* INT2 for Ge–Si bond cleavage in GeH(OH)2-SiH3 (SiGe cluster model) by aqueous OH⁻, 3 further explicit waters, etchant at 1 mol/L, associative path; at this point: with the bond broken and a new group on the center: ωB97M-V/SMD//B3LYP-D4 intrinsic atomic orbital (IAO) charge on the Ge center 1.47 e, intrinsic atomic orbital (IAO) charge of the departing silicon -0.28 e
* second transition state in the aqueous oxidation of the Ge-Si bond of GeH2(SiH3)-SiH3 (a cluster model of SiGe) by H2O2 with F⁻, 3 further explicit waters, etchant at 1 mol/L, its parts already together, multistep oxidation; at this point: Ge-Si breaks: ωB97M-V/SMD//B3LYP-D4 intrinsic atomic orbital (IAO) charge on the Ge center -0.44 e, intrinsic atomic orbital (IAO) charge of the departing silicon 1.07 e
* the second intermediate in the aqueous cleavage of the Ge-Ge bond of Ge(SiH3)2(OH)-GeH3 (a cluster model of SiGe) by water, 3 further explicit waters, in pure water, associative path; at this point: with the bond broken and a new group on the center: ωB97M-V/SMD//B3LYP-D4 intrinsic atomic orbital (IAO) charge on the Ge center 0.81 e, intrinsic atomic orbital (IAO) charge of the departing germanium -0.36 e
* second intermediate in the aqueous cleavage of the Ge-Ge bond of GeH(GeH3)F-GeH3 (a cluster model of germanium) by HF2⁻, 3 further explicit waters, etchant at 1 mol/L, associative path; at this point: with the bond broken and a new group on the center: ωB97M-V/SMD//B3LYP-D4 intrinsic atomic orbital (IAO) charge on the Ge center 1.11 e, intrinsic atomic orbital (IAO) charge of the departing germanium -0.39 e
* the second transition state in the aqueous cleavage of the Ge-Si bond of GeH2(SiH3)-SiH3 (a cluster model of SiGe) by F⁻, 3 further explicit waters, etchant at 1 mol/L, direct path with no adduct; at this point: H transfer: ωB97M-V/SMD//B3LYP-D4 intrinsic atomic orbital (IAO) charge on the Ge center 0.66 e, intrinsic atomic orbital (IAO) charge of the departing silicon -0.03 e
* third activated complex of the reaction in which an aqueous HF2⁻ ion breaks the germanium–silicon bond of the SiGe model compound Ge(SiH3)(OH)2-SiH3, 1 further explicit water, etchant at 1 mol/L, associative path; at this point: 3 H transfers: ωB97M-V/SMD//B3LYP-D4 intrinsic atomic orbital (IAO) charge on the Ge center 1.35 e, intrinsic atomic orbital (IAO) charge of the departing silicon -0.06 e
* third intermediate in the aqueous oxidation of the Ge-S bond of GeH2(OH)-SGeH3 (a cluster model of GeS2) by Br2, 3 further explicit waters, etchant at 1 mol/L, multistep oxidation; at this point: with the bond broken and a new group on the center: ωB97M-V/SMD//B3LYP-D4 intrinsic atomic orbital (IAO) charge on the Ge center 1.18 e, intrinsic atomic orbital (IAO) charge of the departing sulfur -0.28 e
* intermediate in the aqueous cleavage of the Ge-Ge bond of Ge(GeH3)(OH)2-GeH3 (a cluster model of germanium) by HCl, 3 further explicit waters, etchant at 1 mol/L, its parts already together, direct path with no adduct; at this point: with the bond broken and a new group on the center: ωB97M-V/SMD//B3LYP-D4 intrinsic atomic orbital (IAO) charge on the Ge center 1.17 e, intrinsic atomic orbital (IAO) charge of the departing germanium -0.37 e, WBI of the newly formed Ge–Cl bond 0.80
* third transition state in the aqueous cleavage of the Ge-Si bond of Ge(SiH3)(OH)2-SiH3 (a cluster model of SiGe) by HF with H3O⁺, 3 further explicit waters, etchant at 1 mol/L, its parts already together, associative path; at this point: 2 H transfers: ωB97M-V/SMD//B3LYP-D4 intrinsic atomic orbital (IAO) charge on the Ge center 1.36 e, intrinsic atomic orbital (IAO) charge of the departing silicon -0.10 e
* third transition state in the aqueous cleavage of the Ge-Si bond of Ge(OSiH3)2(SiH3)-SiH3 (a cluster model of SiGe under its native oxide) by OH⁻, 3 further explicit waters, etchant at 1 mol/L, associative path; at this point: H transfer: ωB97M-V/SMD//B3LYP-D4 intrinsic atomic orbital (IAO) charge on the Ge center 1.29 e, intrinsic atomic orbital (IAO) charge of the departing silicon -0.05 e
* second saddle point along the reaction coordinate for Ge–Si cleavage by H2F3⁻ in water (SiGe modeled as a Ge(SiH3)(OH)2-SiH3 cluster), 3 further explicit waters, etchant at 1 mol/L, direct path with no adduct; at this point: 2 H transfers: ωB97M-V/SMD//B3LYP-D4 intrinsic atomic orbital (IAO) charge on the Ge center 1.39 e, intrinsic atomic orbital (IAO) charge of the departing silicon -0.11 e
* intermediate in the aqueous cleavage of the Ge-Ge bond of GeH2(GeH3)-GeH3 (a cluster model of germanium) by HO2⁻ (keeping its O-O bond), 3 further explicit waters, etchant at 1 mol/L, direct path with no adduct; at this point: with the bond broken and a new group on the center: ωB97M-V/SMD//B3LYP-D4 intrinsic atomic orbital (IAO) charge on the Ge center 0.68 e, intrinsic atomic orbital (IAO) charge of the departing germanium -0.37 e, WBI of the newly formed Ge–O bond 0.66
* aqueous Ge–Si cleavage intermediate of Ge(SiH3)2(OH)-SiH3 (cluster model for SiGe) with OH⁻ as the attacking species, 3 further explicit waters, etchant at 1 mol/L, direct path with no adduct; at this point: with the bond broken and a new group on the center: ωB97M-V/SMD//B3LYP-D4 intrinsic atomic orbital (IAO) charge on the Ge center 0.81 e, intrinsic atomic orbital (IAO) charge of the departing silicon -0.27 e
* the third transition state in the aqueous cleavage of the Ge-Si bond of Ge(OSiH3)3-SiH3 (a cluster model of SiGe under its native oxide) by OH⁻, 3 further explicit waters, etchant at 1 mol/L, associative path; at this point: H transfer: ωB97M-V/SMD//B3LYP-D4 intrinsic atomic orbital (IAO) charge on the Ge center 1.75 e, intrinsic atomic orbital (IAO) charge of the departing silicon -0.10 e
* third activated complex of the reaction in which an aqueous OH⁻ ion breaks the germanium–silicon bond of the SiGe model compound Ge(GeH3)2(OH)-SiH3, 3 further explicit waters, etchant at 1 mol/L, associative path; at this point: H transfer: ωB97M-V/SMD//B3LYP-D4 intrinsic atomic orbital (IAO) charge on the Ge center 0.90 e, intrinsic atomic orbital (IAO) charge of the departing silicon 0.01 e
* third transition state in the aqueous cleavage of the Ge-Ge bond of GeH2F-GeH3 (a cluster model of germanium) by HF2⁻, 3 further explicit waters, etchant at 1 mol/L, associative path; at this point: H transfer: ωB97M-V/SMD//B3LYP-D4 intrinsic atomic orbital (IAO) charge on the Ge center 1.29 e, intrinsic atomic orbital (IAO) charge of the departing germanium -0.20 e